DFT results

Q: What does PBE give for monoclinic NaBiZrTiO6 (Cm, #8)?
A: The mean distance from Ti to its nearest neighbour is 1.717 Å and the mean distance from Zr to its nearest neighbour is 1.905 Å.